Q: What does sX-LDA give for beryllium sulfide in P-3m1?
A: The calculated VBM–CBM gap is 4.23 eV.
Experiment gives BeS (F-43m) a band gap of 5.5 eV.

Q: What does HSE06 give for the (010) face of InAuZrTe3 in P21/m (4.1 Å film)?
A: The calculated VBM–CBM gap is 1.74 eV.

Task: estimate the HSE06 result for LuTaN2O in Fmmm.
Answer: calculated VBM–CBM gap 1.75 eV

Q: What does HISS give for the (10-10) face of Nb2V3Al in P63/mmc (12.7 Å film)?
A: The calculated VBM–CBM gap is 0.00 eV.

Q: What does PBEsol+DMFT give for the (100) surface of FeCo4 in I4/m (9.4 Å film)?
A: The calculated VBM–CBM gap is 0.00 eV.

Q: What does rev-vdW-DF2 give for the (100) face of CuZn3Ga in Cmcm (8.6 Å film)?
A: The calculated VBM–CBM gap is 0.00 eV.

Q: What does HSE12s+SOC give for the (11-20) face of Bi2AsS in R-3m (6.0 Å film)?
A: The calculated VBM–CBM gap is 0.00 eV.

Task: estimate the HSE06 result for Y6ZnSe5 in C2/m.
Answer: calculated VBM–CBM gap 0.00 eV

Task: estimate the HSEsol result for a slab model of the (110) surface of MgTiCuIn (about 11 Å thick, with Ga for the outermost In).
Answer: calculated VBM–CBM gap 0.00 eV

Task: estimate the HSE06 result for the (110) face of Y8Zn2In in C2/m (4.8 Å film).
Answer: calculated VBM–CBM gap 0.00 eV

Q: What does HSE06 give for BaCu8P4 in P-1?
A: The calculated VBM–CBM gap is 0.00 eV.

Q: What does HSE06 give for a slab model of the (010) surface of Sc3RhGaAl2Sn2 (about 12 Å thick ({10-10} on the underlying hexagonal axes), with Mg for the outermost Sc)?
A: The calculated VBM–CBM gap is 0.00 eV.